Calculated properties

* Zr3PbO8 [I-42m, no. 121], neutral interstitial Pb, 24-atom cell, from the pure elements: r²SCAN+rVV10 defect formation enthalpy ΔHf 5.83 eV
* tetragonal LaVO4, Ru atom occupying a vanadium lattice site, 1 in 6: PBEsol total magnetization of the cell 1 μB, highest spin magnetic moment among all atomic sites 0.595 μB
* BaBi2B2O7 [R32, no. 155]: PBEsol theoretical energy band gap 2.38 eV
* ScMnF5 [C2/c]: r2SCAN lattice constant a 8.844 Å, lattice parameter b 6.440 Å, unit-cell parameter c 7.736 Å
* NbO [Pm-3m, no. 221], Ag atom occupying a Nb lattice site, 1 in 12: HSE06 density of states within about 0.4 eV of the Fermi energy 0.274 states/eV per atom
* Y4Ag3Ga [R-3m, no. 166], neutral Y vacancy defect (next to 7 Ag and 1 Ga), 32-atom cell, from the pure elements: r2SCAN defect formation enthalpy ΔHf 2.14 eV
* NbFeIrAl [F-43m], neutral Ir vacancy, 32-atom cell: LDA density of states within about 0.4 eV of the Fermi energy 0.631 states/eV per atom, DOS spin polarization near EF 42.49 %, total magnetization of the cell 4.521 μB, highest spin magnetic moment among all atomic sites 1.218 μB
* BaSrMgIn [F-43m, no. 216]: PBEsol formation enthalpy -0.27 eV per atom
* Hf2TiSiGe [Cm, no. 8]: LAK (remark: doubtful: it includes the strain energy of another functional's geometry) formation enthalpy -0.58 eV per atom
* Pu4Se3S [Pm-3m, no. 221]: r2SCAN K0 63 GPa
* HfW2TiO8 [Imm2, no. 44], N atom occupying an O lattice site (site 1 of 4), 3.12% N: HSE06 (remark: doubtful: a missing or small moment may come from starting with too little spin, or none) density of states within about 0.4 eV of the Fermi energy 0.171 states/eV per atom
* Sc3PdCu8 [P3m1, no. 156], neutral Pd-on-Sc antisite defect (next to 12 Cu and 4 Sc), 36-atom cell, from the pure elements: r2SCAN defect formation enthalpy ΔHf -0.43 eV
* MgSc4PtCu2 [R-3m, no. 166], (10-10) slab, 5.4 Å film: HSE06 (remark: doubtful: it includes the strain energy of another functional's geometry) surface energy σ 1.39 J m-2
* MoNiP [Pnma], Cr substituting for Mo, 1 in 8: HSE06 density of states within about 0.4 eV of the Fermi energy 0.408 states/eV per atom, DOS spin polarization near EF 7.64 %, total magnetization of the cell 5.868 μB, highest spin magnetic moment among all atomic sites 3.432 μB
* V8Mo [I4/mmm]: PBEsol (remark: without LO-TO splitting) highest phonon wavenumber at q = 0 (without LO–TO splitting) 260 1/cm
* VCoSi [R-3m, no. 166]: r²SCAN0 theoretical max. energy gap near EF 1.427 eV, theoretical HOMO-LUMO gap 1.427 eV